According to r2SCAN ΔSCF on r2SCAN+rVV10 geometries, a surface Ga atom (bonded to 4 O, and to N of the adsorbate; 2.0 Å below the adsorbate-free surface's top heavy atom) beside intact adsorbed Sn(NMe2)4 on clean amorphous InGaZnO$_4$ surface (at a coverage of 0.86/nm²) (remark: its lab check passed, but had no case like this; one small patch, and a learned potential made the glass) has a Ga 2p3/2 chemical shift referenced to the substrate's own Ga 2p3/2 line of 0.15 eV, an initial-state Ga 2p3/2 chemical shift referenced to the substrate signal of 0.06 eV and a final-state term of ΔE$_B$(Ga 2p3/2) relative to the substrate peak of 0.09 eV.